Calculated properties

We ran PET-MAD-S 1.6 (machine-learned potential) on rhombohedral In₇As₂Sb₅ in No. 160 (uniaxial strain ε = +1.5% along [112̄0]) and found that its volume per atom is 33.2 Å^3/atom.
When NbMo4 in Fmmm is calculated with PBEsol (remark: doubtful: it relaxed to a cell whose proportions differ from the given one's by over 8%), the volume per atom is 15.7 Å^3/atom.
We ran rMS-RPBEl on tetragonal Ca₃Ag₂Ga in No. 123 and found that its volume per atom is 26.2 Å^3/atom.
We ran LDA on tetragonal Cs₂MgI₂Cl₂ in No. 139 (uniaxial strain ε = -0.75% along [100]) and found that its volume per atom is 33.8 Å^3/atom.
When Na2Li in Cmcm is calculated with LDA, the volume per atom is 28.7 Å^3/atom.
When In3P2 in R-3m is calculated with r2SCAN, the volume per atom is 22.4 Å^3/atom.
When HfNbN2 in Pmma is calculated with r2SCAN, the volume per atom is 11.1 Å^3/atom.
We ran HSEsol on tetragonal NiRuAl₂ in No. 119 and found that its volume per atom is 12.5 Å^3/atom.
When monoclinic ordered Sc₀.₂₅In₀.₂₅Al₀.₅N in No. 10 (at p = 6 GPa) is calculated with MS2, the volume per atom is 9.8 Å^3/atom.
When cubic Ge₃P₄ in No. 227 is calculated with r2SCAN, the volume per atom is 19.3 Å^3/atom.
We ran PBEsol+D3(BJ)-ATM on hexagonal NaAlAsH in No. 186 (at p = 12 GPa) and found that its volume per atom is 14.3 Å^3/atom.
We ran SOGGA on Hf3ZrCN3 in Pm-3m and found that its volume per atom is 11.6 Å^3/atom.